Formula & Symmetry & Case & Theory & Remark & Result \\
\hline
C₂InSnY₄ & P6̄m2 & - & vdW-DF2 & - & density of states N(E) averaged over approximately E_F ± 0.2 eV 0.549 states/eV per atom \\
AuC₂SiV₄(112̄0) slab & P6̄m2 & film 4.4 angstroms in thickness & vdW-DF-C09 & - & density of states N(E) averaged over approximately E_F ± 0.2 eV 0.598 states/eV per atom \\
GaPdRuZn(110) slab & F4̄3m & film 6.4 angstroms in thickness & DFT-HSE06 & - & density of states N(E) averaged over approximately E_F ± 0.2 eV 0.393 states/eV per atom \\
Au₂Sb(112̄0) slab & P6₃/mmc & film 4.2 angstroms in thickness & DFT-HSE06 & doubtful & density of states N(E) averaged over approximately E_F ± 0.2 eV 0.451 states/eV per atom \\
CuPSiZr(100) slab & P4/nmm & film 3.6 angstroms in thickness & DFT-PBEsol & - & density of states N(E) averaged over approximately E_F ± 0.2 eV 0.361 states/eV per atom \\
La₂Ni₂Sn(100) slab & P4/mbm & film 7.5 angstroms in thickness & DFT-HSE06 & doubtful & density of states N(E) averaged over approximately E_F ± 0.2 eV 0.557 states/eV per atom \\
LaRh2CoGa4 & R-3m & (11-20) surface, 8.3 Å film & DFT-PBEsol & - & density of states N(E) averaged over approximately E_F ± 0.2 eV 0.632 states/eV per atom \\
NpOI & P4/nmm & sheet, 3 layers & rVV10+SOC & doubtful & density of states N(E) averaged over approximately E_F ± 0.2 eV 1.253 states/eV per atom \\
NiAgCu2 & R3m & (11-20) surface, 3.9 Å film & DFT-PBEsol & - & density of states N(E) averaged over approximately E_F ± 0.2 eV 0.665 states/eV per atom; degree of spin polarisation around E_F -41.77 %; highest spin moment of any atom 0.595 μB \\
Ga₂LaPdZn(100) slab & I4̄m2 & film 8.7 angstroms in thickness & HSE12s & - & density of states N(E) averaged over approximately E_F ± 0.2 eV 0.431 states/eV per atom \\
Ir₂Pd₃(101̄1) slab & R3̄m & film 7.1 angstroms in thickness & DFT-HSE06 & - & density of states N(E) averaged over approximately E_F ± 0.2 eV 0.807 states/eV per atom \\
TiPt2Zn2 & C2/m & (110) surface, 9.8 Å film & vdW-DF-C09 & - & density of states N(E) averaged over approximately E_F ± 0.2 eV 0.704 states/eV per atom \\